Y₃Mg₂Ir₂PdZn (Amm2, No. 38), Ir-193 Mossbauer data by r2SCAN -> isomer shift at Ir nuclei with respect to a metallic Ir absorber 2.14 mm/s
CrMnIrSi (F4̄3m, No. 216), Ir-193 Mossbauer data by r2SCAN -> isomer shift at Ir nuclei with respect to a metallic Ir absorber 0.09 mm/s, iridium quadrupole splitting Δ 0.00 mm/s
CrFeIr₂ (P4/mmm, No. 123), Ir-193 Mossbauer data by r2SCAN -> isomer shift at Ir nuclei with respect to a metallic Ir absorber 0.84 mm/s
Ru₃Ir (Pmmn, No. 59), Ir-193 Mossbauer data by r2SCAN -> isomer shift at Ir nuclei with respect to a metallic Ir absorber 1.09 mm/s
Rh2IrPt (R-3m), 193Ir Mössbauer spectrum by r2SCAN -> isomer shift at Ir nuclei with respect to a metallic Ir absorber 0.47 mm/s
FeCo₃Ir (C2/m, No. 12), Ir-193 Mossbauer data by r2SCAN -> isomer shift at Ir nuclei with respect to a metallic Ir absorber 0.83 mm/s
Y₅Ir₂Ga (I4/mcm, No. 140), Ir-193 Mossbauer data by r2SCAN -> isomer shift at Ir nuclei with respect to a metallic Ir absorber 2.47 mm/s
Eu₂Ir₂GeC (Immm, No. 71), Ir-193 Mossbauer data by r2SCAN -> isomer shift at Ir nuclei with respect to a metallic Ir absorber 1.23 mm/s
CsIr2As2 (I4/mmm), 193Ir Mössbauer spectrum by r2SCAN -> isomer shift at Ir nuclei with respect to a metallic Ir absorber -0.75 mm/s
MgIr4Zn2Ge (P4/mmm), 193Ir Mössbauer spectrum by r2SCAN -> isomer shift at Ir nuclei with respect to a metallic Ir absorber -1.04 mm/s
La₃IrIn₃Sn₂ (P6̄2m, No. 189), Ir-193 Mossbauer data by r2SCAN -> isomer shift at Ir nuclei with respect to a metallic Ir absorber 0.22 mm/s
Mg₄Rh₅Ir (P4/mmm, No. 123), Ir-193 Mossbauer data by r2SCAN -> isomer shift at Ir nuclei with respect to a metallic Ir absorber 0.16 mm/s